Computed values

| formula | system | method | remark | result |
|---|---|---|---|---|
| Ti(OtBu)4 adsorbed on α-cristobalite SiO2(101) with 4.9 single silanols per nm² | intact molecule, surface coverage 0.61 nm^-2 | r2SCAN+rVV10 | - | Q_Bader(adsorbate), net 0.09 e; vacuum-level change caused by the adsorbate -1.13 eV |
| pyridine adsorbed on Si(100)-(2×1), with one H on each dimer atom | intact molecule, surface coverage 0.85 nm^-2 | r2SCAN+rVV10 | - | Q_Bader(adsorbate), net 0.01 e; vacuum-level change caused by the adsorbate -0.80 eV |
| HNMe2 adsorbed on β-Si3N4(0001) with 6.0 NH2 and 6.0 NH per nm² | intact molecule, surface coverage 0.67 nm^-2 | r2SCAN+rVV10 | - | Q_Bader(adsorbate), net 0.00 e; vacuum-level change caused by the adsorbate 0.03 eV |
| NH3 on an otherwise clean Ru(10-10) surface | intact molecule, surface coverage 1.09 nm^-2 | r2SCAN+rVV10 | - | Q_Bader(adsorbate), net 0.14 e; work function change upon adsorption -1.02 eV |
| BuNH2 adsorbed on Si0.5Ge0.5(100)-(2×1), with one H on each dimer atom | intact molecule, surface coverage 0.82 nm^-2 | r2SCAN+rVV10 | one random arrangement of the alloy | Q_Bader(adsorbate), net 0.00 e; vacuum-level change caused by the adsorbate -0.41 eV |
| Hf(MeCp)2Me(OMe) adsorbed on hydroxylated anatase TiO2(001), with 4.7 terminal OH per nm² | intact molecule, surface coverage 0.39 nm^-2 | r2SCAN+rVV10 | the real surface's reconstruction is left out | Q_Bader(adsorbate), net 0.10 e; vacuum-level change caused by the adsorbate -0.34 eV |
| NH2N adsorbed on N-terminated ε-TaN(10-11) | - | rev-vdW-DF2 | - | adsorbate net charge from Bader charge analysis -0.90 e; work-function difference between the surface with and without the adsorbate, one adsorbate per 1.12 nm² -0.54 eV; maximum harmonic vibrational wavenumber of the adsorbate 3397 cm-1 |
| AlMe2(OiPr) adsorbed on amorphous Al2O3 with 7.2 OH per nm² | intact molecule, surface coverage 0.90 nm^-2 | r2SCAN+rVV10 | one small patch, and a learned potential made the glass; the surface is metastable, as it has a lower form; a bond of the surface opens | Q_Bader(adsorbate), net 0.01 e; vacuum-level change caused by the adsorbate -0.13 eV |
| SiFCH3/Mo(110) adsorption system | - | rev-vdW-DF2 | - | adsorbate net charge from Bader charge analysis -0.36 e; work-function difference between the surface with and without the adsorbate, one adsorbate per 1.12 nm² 0.05 eV; maximum harmonic vibrational wavenumber of the adsorbate 3017 cm-1 |
| CH3CHOH adsorbed on Rh(111) precovered with 9.9 CO per nm² | 1.01 nm² cell | rev-vdW-DF2 | includes a transfer of charge that depends on the cell, and is probably overstated | adsorbate net charge from Bader charge analysis 0.85 e; adsorption-induced work function change -1.91 eV; maximum harmonic vibrational wavenumber of the adsorbate 3088 cm-1 |
| NF3 on the hydroxylated (-111) facet of monoclinic-phase HfO2 bearing both terminal (2.3 nm⁻²) and bridging (2.3 nm⁻²) OH | intact molecule, surface coverage 0.76 nm^-2 | r2SCAN+rVV10 | at best metastable, as a reacted form is lower in r2SCAN+rVV10 | Q_Bader(adsorbate), net -0.01 e; vacuum-level change caused by the adsorbate -0.10 eV |
| SiCl2 on an otherwise clean Ir(111) surface | intact molecule, surface coverage 0.98 nm^-2 | r2SCAN+rVV10 | a lower site may have been missed; at best metastable, as a reacted form is lower in r2SCAN+rVV10 | Q_Bader(adsorbate), net 0.90 e; work function change upon adsorption -0.14 eV |
| Pt(MeCp)Me3 adsorbed on TiN(111), with a full layer of O in the places of the next N, and H on one O in three | intact molecule, surface coverage 1.08 nm^-2 | r2SCAN+rVV10 | an idealized termination | Q_Bader(adsorbate), net 0.02 e; work function change upon adsorption 0.01 eV |
| CHCHCHCHCHO/Cu(111) adsorption system | - | rev-vdW-DF2 | - | adsorbate net charge from Bader charge analysis -0.90 e; work-function difference between the surface with and without the adsorbate, one adsorbate per 0.9 nm² -0.55 eV; maximum harmonic vibrational wavenumber of the adsorbate 3059 cm-1 |
| SiF3 adsorbed on Si-terminated tetragonal MoSi2(112) | - | rev-vdW-DF2 | - | adsorbate net charge from Bader charge analysis -0.31 e; work-function difference between the surface with and without the adsorbate, one adsorbate per 1.24 nm² 0.56 eV; maximum harmonic vibrational wavenumber of the adsorbate 896 cm-1 |
| AlCl3 on InP(100)(2×2) terminated by P dimers carrying one H per dimer | intact molecule, surface coverage 0.72 nm^-2 | r2SCAN+rVV10 | - | Q_Bader(adsorbate), net -0.09 e; vacuum-level change caused by the adsorbate 0.71 eV |
| CH2C(CH2)C(CH2)CH2/RuSi(110) (CsCl-type, Ru/Si-terminated) | - | rev-vdW-DF2 | - | adsorbate net charge from Bader charge analysis -0.55 e; work-function difference between the surface with and without the adsorbate, one adsorbate per 0.97 nm² -0.71 eV; maximum harmonic vibrational wavenumber of the adsorbate 3100 cm-1 |
| tBuNH2 adsorbed on a free monolayer of MoS2 | coverage 0.72 per nm², intact | r2SCAN+rVV10 | - | Q_Bader(adsorbate), net 0.04 e; vacuum-level change caused by the adsorbate -0.43 eV |
| GaMe3 adsorbed on bare RuAl(110) | coverage 1.00 per nm², intact | r2SCAN+rVV10 | at best metastable, as a reacted form is lower in r2SCAN+rVV10 | Q_Bader(adsorbate), net -0.30 e; work function change upon adsorption -0.40 eV |
| RhCl(PF3)/RhSi(011) (MnP-type, Si-terminated, axes b < a < c) | - | rev-vdW-DF2 | - | adsorbate net charge from Bader charge analysis -0.77 e; work-function difference between the surface with and without the adsorbate, one adsorbate per 1.58 nm² 0.38 eV; maximum harmonic vibrational wavenumber of the adsorbate 821 cm-1 |
| HfCl4 adsorbed on the clean m-ZrO2(-111) surface | intact molecule, surface coverage 0.75 nm^-2 | r2SCAN+rVV10 | partly dissociated, with a bond stretched by over 18% | Q_Bader(adsorbate), net -0.21 e; vacuum-level change caused by the adsorbate 0.94 eV |
| Mo(CO)* on the Mo/N-terminated β-Mo2N(001) surface | - | rev-vdW-DF2 | - | adsorbate net charge from Bader charge analysis -0.30 e; work-function difference between the surface with and without the adsorbate, one adsorbate per 1.08 nm² 0.14 eV; maximum harmonic vibrational wavenumber of the adsorbate 1486 cm-1 |
| atomic N adsorbed on 4H-SiC(0001), with one H on each top Si atom | coverage 1.02 per nm² | r2SCAN+rVV10 | at best metastable, as a reacted form is lower in r2SCAN+rVV10; a bond of the surface opens | Q_Bader(adsorbate), net -1.93 e; vacuum-level change caused by the adsorbate -0.03 eV; adsorbate magnetic moment, Hirshfeld spin analysis, magnitude 0.08 Bohr magnetons |